Computed values

HSE06 run on RuCoNi2Si8 (R-3m), at 3 GPa finished: calculated band gap = 0.00 eV
r2SCAN run on Co1 Cu3 O8 Pd4 (R-3m, No. 166) finished: net moment = 0.31 μB/atom